{"compound": "monoclinic hafnium oxide", "system": "bromine-on-oxygen substitution, charge 0, spin 1/2, on the O site with 3 Hf at a mean 2.08 Å, about C1 symmetry, nucleus: Hf with 7 O at 2.04 to 2.23 Å, 3.24 Å from the atom with the most spin", "method": "r2SCAN on HSE06 geometries", "remark": "hardly checked against measurements for such a metal; the orbital term is left out, and may be large; the isotropic part lacks core polarization", "¹⁷⁷Hf isotropic hyperfine parameter a_iso [MHz]": 3.06, "dipolar ¹⁷⁷Hf hyperfine coupling constant T (A∥ = a_iso + 2T) [MHz]": -0.44}